LDA run on Co6ZrSiGe5 in #183, (0001) plane strained biaxially by +3%, remaining dimensions unchanged (remark: doubtful: the average over energy may be far from the value at the Fermi level itself, and can even change the other way) finished: density of states within about 0.4 eV of the Fermi energy = 0.778 states/eV per atom